optB88-vdW run on Ca2Ir2Al3 in C2/m, neutral calcium vacancy, 28-atom supercell, elemental reference states (remark: doubtful: it includes the strain energy of another functional's geometry) finished: formation energy = 3.10 eV
r²SCAN run on YGeBi in Cmcm, neutral bismuth vacancy, 30-atom supercell, elemental reference states (remark: doubtful) finished: formation energy = -0.72 eV
PET-MAD-S 1.6 (machine-learned potential) run on TiMoCN in P-3m1, neutral titanium vacancy (next to 6 C), 32-atom supercell, elemental reference states finished: formation energy = 4.91 eV
PET-MAD-S 1.6 (machine-learned potential) run on Nb4Pd5 in I4/mmm, neutral Pd vacancy (next to 6 Nb and 6 Pd), 27-atom cell, Nb-rich finished: formation energy = 1.63 eV
LAK run on Ge7Si9 in Cm, neutral Si vacancy (site 4 of 9), 48-atom cell, Ge-rich (remark: doubtful: it includes the strain energy of another functional's geometry) finished: formation energy = 4.26 eV
MACE-MPA-0 (machine-learned potential) run on Mo2V2S7Se in P3m1, neutral sulfur vacancy (site 6 of 7), 36-atom supercell, elemental reference states (remark: doubtful: it includes the strain energy of another functional's geometry) finished: formation energy = 2.23 eV
r2SCAN+rVV10+SOC run on Pb2GeBr6 in P-31m, neutral Ar interstitial, 27-atom cell, from the pure elements finished: formation energy = 0.86 eV
SevenNet-0 (machine-learned potential) run on Ba2Ag4InSn3 in P-4m2, neutral tin vacancy (5-fold site), 30-atom supercell, elemental reference states finished: formation energy = 1.41 eV
LDA run on MgCd5Te6 in P2, neutral magnesium antisite on the cadmium site (site 1 of 3), 24-atom supercell, elemental reference states (remark: doubtful: it includes the strain energy of another functional's geometry) finished: formation energy = -1.07 eV
HSE06 run on LaSc3Zn4 in P4/mmm, neutral lanthanum self-interstitial, 32-atom supercell, elemental reference states (remark: doubtful: it includes the strain energy of another functional's geometry) finished: formation energy = 3.97 eV
HSE06 run on PdIn2 in I4/mcm, neutral palladium self-interstitial, In-rich limit, 24-atom supercell (remark: doubtful: it includes the strain energy of another functional's geometry) finished: formation energy = 1.78 eV
PET-OMat-S (machine-learned potential) run on Y5AgCu2 in I4/mcm, neutral copper vacancy, 32-atom supercell, elemental reference states finished: formation energy = 1.13 eV
r²SCAN run on Y4As3Sb in Cmmm, neutral yttrium vacancy (next to 4 As and 2 Sb), 32-atom supercell, elemental reference states finished: formation energy = 6.08 eV
r²SCAN run on Mg2Rh5NiB2 in P4/mbm, neutral magnesium antisite on the nickel site, 40-atom supercell, elemental reference states finished: formation energy = -1.13 eV
r²SCAN run on TiIn3 in I4/mmm, neutral In-on-Ti antisite, 36-atom cell, Ti-rich finished: formation energy = 1.93 eV
mBEEF run on In3Ga2P4Sb in P1, neutral Ga-on-Sb antisite, 40-atom cell, from the pure elements (remark: doubtful: it includes the strain energy of another functional's geometry) finished: formation energy = 1.69 eV